{"formula": "(111) face of bare aluminum", "case": "ordered monolayer of the phosphonic acid C11H25O4P (R-PO(OH)2 → RPO3H* + ½ H2, R = 11-hydroxyundecyl), grafting density 4.84 molecules/nm², 1 per simulation cell", "xc": "rev-vdW-DF2", "remark": "not checked against measurements", "work function of the uncoated surface [eV]": 4.32}